First-principles data

Within r2SCAN meta-GGA, the orthorhombic Y5Ge4 (110) surface (Cmce) (Y termination above Y and Ge and, on the other side, Y termination above Ge) is found to have a surface energy averaged over both terminations of 1.31 J m⁻² and a directionally averaged mean tensile surface stress f of 1.7 N/m. Within r2SCAN meta-GGA, the (001) surface of VB3 (C2/m) (ending in B over B and, on the other side, ending in B over V) is found to have a surface energy averaged over both terminations of 2.87 J m⁻² and a directionally averaged mean tensile surface stress f of 0.5 N/m. the skutterudite RhAs3 (110) surface (As termination above 2 As and, on the other side, 2 As termination above Rh2As2) was studied in r2SCAN meta-GGA, where its surface energy averaged over both terminations equals 1.26 J m⁻² and its directionally averaged mean tensile surface stress f equals -0.1 N/m. the rhombohedral Y5Hf3N8 (01-12) surface (R-3m) (2 N termination above Y3Hf and, on the other side, Y2Hf2N4 termination above 2 N) was studied in r2SCAN meta-GGA, where its surface energy averaged over both terminations equals 1.35 J m⁻² and its directionally averaged mean tensile surface stress f equals 2.9 N/m. the orthorhombic Sr3As4 (101) surface (Fdd2) (As termination above As and Sr and, on the other side, As termination above As and 2 Sr) was studied in r²SCAN+rVV10, where its surface energy averaged over both terminations equals 0.78 J m⁻² and its directionally averaged mean tensile surface stress f equals 0.5 N/m. the trigonal LiMnFeF6 (11-20) surface (P321) (half a plane of F termination above Li2F2 and, on the other side, half a plane of F termination above Li) was studied in r²SCAN+U, where its surface energy averaged over both terminations equals 0.62 J m⁻², its ESS − EV (filled surface states) equals 0.42 eV and its directionally averaged mean tensile surface stress f equals 0.1 N/m. Within r²SCAN+rVV10, the cubic AgTe3 (110) surface (Im-3m) (AgTe termination above 2 Te and, on the other side, 2 Te termination above AgTe) is found to have a surface energy averaged over both terminations of 0.46 J m⁻² and a directionally averaged mean tensile surface stress f of 0.3 N/m. Within r²SCAN+rVV10, the (001) surface of BiHgN (P-1) (ending in N over Hg and, on the other side, ending in Bi over Bi and N) is found to have a surface energy averaged over both terminations of 0.26 J m⁻² and a directionally averaged mean tensile surface stress f of 0.3 N/m.